First-principles data

At the HSE06 level, C12H9ClFNO3 (space group P-1) shows a computed min. direct gap of 3.62 eV and a computed Eg (with SOC) of 3.48 eV. At the HSE06 level, Cs4Mn3F10 (space group I4/mmm) shows a computed min. direct gap of 5.71 eV. At the HSE06 level, Mn3B7O13F (space group R3c) shows a computed min. direct gap of 5.34 eV. According to HSE06, C8H4N4O2Pb (space group C2221) has a computed min. direct gap of 4.62 eV, a computed Eg (with SOC) of 4.54 eV and a computed spin-orbit-corrected direct band-gap energy of 4.59 eV. According to r²SCAN+rVV10, K2Pt(SeO3)2 (space group C2/m) has a computed min. direct gap of 2.28 eV and a computed Eg (with SOC) of 2.17 eV. At the HSE06 level, Cs2NaInI4 (space group P2/m) shows a computed min. direct gap of 3.53 eV, a computed Eg (with SOC) of 3.28 eV and a computed spin-orbit-corrected direct band-gap energy of 3.44 eV. According to HSE06, CuInCr4S8 (space group R3m) has a computed min. direct gap of 0.51 eV. At the HSE06 level, CaLaFeTiO6 (space group Pc) shows a computed min. direct gap of 3.53 eV.